DFT results

Calculations on ordered SnZnS1.5Se0.5 [P3m1, trigonal] with SCAN yield a formation energy of -0.52 eV per atom.

With HSE06, we obtain for MgAgZn2 [Cmmm, orthorhombic] (remark: doubtful: it includes the strain energy of another functional's geometry) a formation energy of -0.03 eV per atom.

With r²SCAN+D3(BJ), we obtain for ordered LiGaSe1.5Te0.5 [C2, monoclinic] (remark: doubtful: it includes the strain energy of another functional's geometry) a formation energy of -0.97 eV per atom.

Calculations on Na2CaCd2Te4 [C2/m, monoclinic] with PBEsol yield a formation energy of -0.80 eV per atom.

With PBEsol, we obtain for InGaAlAs3 [P3m1, trigonal] a formation energy of -0.29 eV per atom.

With MACE-MPA-0 (machine-learned potential), we obtain for ordered CaZn2S2.5Se0.5 [P3m1, trigonal] a formation energy of -1.08 eV per atom.

With r²SCAN+rVV10, we obtain for PbMnF6 [R-3m, rhombohedral] a formation energy of -2.74 eV per atom.

With MACE-MPA-0 (machine-learned potential), we obtain for MgPb2SnS4 [P2/m, monoclinic] a formation energy of -0.67 eV per atom.

With PBEsol, we obtain for NaMg2InSe2S2 [Fmm2, orthorhombic] a formation energy of -1.05 eV per atom.

With LAK, we obtain for Sc2AgAl [P4/mmm] (remark: doubtful: it includes the strain energy of another functional's geometry) a formation energy of -0.30 eV per atom.

With vdW-DF-C09, we obtain for PdInSb [Fmmm] a formation energy of -0.28 eV per atom.

Calculations on SnPb5Si2 [I-4, tetragonal] with AM05 (remark: doubtful: it includes the strain energy of another functional's geometry) yield a formation energy of 0.37 eV per atom.

Calculations on CaMgAu2In2 [P-3m1, trigonal] with r²SCAN yield a formation energy of -0.57 eV per atom.

Calculations on YAgSe2 [P3m1, trigonal] with PET-MAD-S 1.6+D3(BJ) (machine-learned potential) yield a formation energy of -1.42 eV per atom.

Calculations on Cd2OSe [I-42d] with r²SCAN yield a formation energy of -0.93 eV per atom.

With r²SCAN, we obtain for LiPdH [P4/mmm, tetragonal] a formation energy of -0.40 eV per atom.

Calculations on CuCdSn2Sb4 [I-4, tetragonal] with PET-OMat-S (machine-learned potential) yield a formation energy of 0.04 eV per atom.

With PBEsol, we obtain for Sc2MgO4 [R3m, rhombohedral] a formation energy of -3.29 eV per atom.

With BLYP, we obtain for Mo2Rh3Ag3 [Amm2, orthorhombic] (remark: doubtful: it includes the strain energy of another functional's geometry) a formation energy of 0.32 eV per atom.

Calculations on EuNiZnAl2 [I4mm, tetragonal] with r²SCAN yield a formation energy of -0.42 eV per atom.

Calculations on CaHe2SnF6 [Fm-3m, cubic] with MS2 (remark: doubtful: it includes the strain energy of another functional's geometry) yield a formation energy of -2.41 eV per atom.

Calculations on Ca2SbBr [P4/mmm] with r²SCAN yield a formation energy of -1.64 eV per atom.

Calculations on Sc2Zr2Ag [I4/mmm, tetragonal] with r²SCAN yield a formation energy of -0.10 eV per atom.

With MACE-MPA-0 (machine-learned potential), we obtain for ScCdNi4 [F-43m, cubic] a formation energy of -0.36 eV per atom.

With BEEF-vdW, we obtain for Ni2Al2Ge [P-3m1, trigonal] a formation energy of -0.43 eV per atom.

Calculations on Na2CrSnI6 [R3, rhombohedral] with MACE-MPA-0 (machine-learned potential) yield a formation energy of -0.88 eV per atom.

Calculations on Sc2Se2Te [Immm, orthorhombic] with PBEsol yield a formation energy of -1.54 eV per atom.

With HSE06, we obtain for Ti2NbMoN2 [Imm2, orthorhombic] a formation energy of -0.97 eV per atom.

Calculations on Sc3Ni2Zn [P4/mmm, tetragonal] with optB88-vdW yield a formation energy of -0.52 eV per atom.

With vdW-DF-cx, we obtain for HfTaNbSi6 [P2, monoclinic] (remark: doubtful: it includes the strain energy of another functional's geometry) a formation energy of -0.57 eV per atom.

Calculations on LiAlGe [F-43m, cubic] with r²SCAN yield a formation energy of -0.37 eV per atom.

With r²SCAN-L, we obtain for Zn6SSe2Te3 [Pm, monoclinic] (remark: doubtful: it includes the strain energy of another functional's geometry) a formation energy of -0.66 eV per atom.